HSE06@PBE gives a two-dimensional (2D) nanosheet of BiSb3Se6 an ionization potential (IP) of 5.87 eV. DFT-LDA predicts that a two-dimensional (2D) nanosheet of PtSnSe4 (isotropic in-plane strain of +1%) has an ionization potential (IP) of 5.70 eV. GGA-PBE predicts that a two-dimensional (2D) nanosheet of WSSe (isotropic in-plane strain of -1%) has an ionization potential (IP) of 5.32 eV. DFT-LDA gives a two-dimensional (2D) nanosheet of Sn2HfS6 an ionization potential (IP) of 6.72 eV. PW91 predicts that a two-dimensional (2D) nanosheet of molybdenum ditelluride (+4.5% in-plane uniaxial strain perpendicular to the shortest lattice vector, other dimensions fixed) has an ionization potential (IP) of 5.00 eV. GGA-PBE predicts that a two-dimensional (2D) nanosheet of PtZrS2Se2 (in-plane uniaxial ε = +0.75%, ⊥ shortest lattice translation) (remark: doubtful) has an ionization potential (IP) of 5.36 eV. HSE06@PBE gives a two-dimensional (2D) nanosheet of germanium telluride an ionization potential (IP) of 4.11 eV. DFT-LDA predicts that a sheet of PbSe (-1% uniaxial strain in its plane, at right angles to a shortest lattice vector) has an ionization potential (IP) of 4.54 eV. GGA-PBE gives a two-dimensional (2D) nanosheet of SnHf2S3Se3 (isotropic in-plane strain of -1.5%) an ionization potential (IP) of 5.82 eV. r²SCAN predicts that a two-dimensional (2D) nanosheet of ordered HfSe0.25S1.75 has an ionization potential (IP) of 6.49 eV. MS2 gives a two-dimensional (2D) nanosheet of hafnium disulfide (isotropic in-plane strain of +3%) an ionization potential (IP) of 6.84 eV. GGA-PBEsol gives a two-dimensional (2D) nanosheet of GST124 (isotropic in-plane strain of +1.5%) (remark: doubtful) an ionization potential (IP) of 4.67 eV. RPBE gives a two-dimensional (2D) nanosheet of GeBi2STe3 (remark: doubtful) an ionization potential (IP) of 5.12 eV. optB88-vdW predicts that a sheet of Bi2Al2As3I3 (on the lattice of Bi2Al2As3Br3) (remark: doubtful) has an ionization potential (IP) of 5.23 eV. GGA-PBE predicts that a two-dimensional (2D) nanosheet of MoNb2S4Se2 (remark: doubtful) has an ionization potential (IP) of 5.86 eV. HSE06@PBE predicts that a two-dimensional (2D) nanosheet of ordered Cd0.5Zn0.5Cl2 (isotropic in-plane strain of +2%) has an ionization potential (IP) of 9.02 eV.